crystal, case, theory, remark, bond order (Wiberg) of the Si–O linkage to the departing fragment, charge of the central Si in Knizia's intrinsic atomic orbital scheme [e], leaving O atom charge (IAO) [e]
the third transition state in the aqueous cleavage of the Si-O bond of Si(OH)3-OGa(OH)2(H2O) (a cluster model of a silicate of Ga) by HF, "3 further explicit waters, etchant at 1 mol/L, associative path; at this point: Si-O breaks", ωB97M-V/SMD//B3LYP-D4, -, 0.21, 1.96, -0.87
TS2 structure on the Si–O cleavage pathway of Si(OSiH3)2(OH)-OH (a molecular model of SiO2) reacting with HF in water, "3 further explicit waters, etchant at 1 mol/L, associative path; at this point: 2 H transfers", ωB97M-V/SMD//B3LYP-D4, -, 0.51, 1.90, -0.84
second transition state in the aqueous cleavage of the Si-O bond of Si(OH)2F-OSiH3 (a cluster model of SiO2) by acid hydrolysis with H3O⁺, "1 further explicit water, etchant at 1 mol/L, associative path; at this point: Si-O breaks and H transfer", ωB97M-V/SMD//B3LYP-D4, a structure keeps a stray imaginary mode, 0.24, 1.98, -0.83
the second transition state in the aqueous cleavage of the Si-O bond of Si(OSiH3)(OH)F-OSiH3 (a cluster model of SiO2) by water (helped by H3PO4), "3 further explicit waters, etchant at 1 mol/L, associative path; at this point: H transfer", ωB97M-V/SMD//B3LYP-D4, -, 0.54, 1.92, -1.01